{"formula": "KIrTe2", "sg": "#164", "xc": "DFT (r2SCAN)", "electron band mass [m0]": 0.30}
{"formula": "KTlS", "sg": "P3m1", "xc": "DFT (LDA)", "electron band mass [m0]": 0.26}
{"formula": "B2CS", "sg": "#122", "xc": "hybrid DFT (HSE06)", "electron band mass [m0]": 0.35}
{"formula": "CsKH2S2", "sg": "Pm", "xc": "vdW-DF3-opt2", "electron band mass [m0]": 0.38}
{"formula": "Li2H6S3O", "sg": "Cm", "xc": "r2SCAN+D3(BJ)", "electron band mass [m0]": 0.60}
{"formula": "K2LiSb", "sg": "#216", "xc": "DFT-PBEsol", "electron band mass [m0]": 0.14}
{"formula": "BaAg2SiS3Se", "sg": "#1", "xc": "TM", "electron band mass [m0]": 0.27}
{"formula": "La2TaVO8", "sg": "#119", "xc": "EV93", "electron band mass [m0]": 2.01}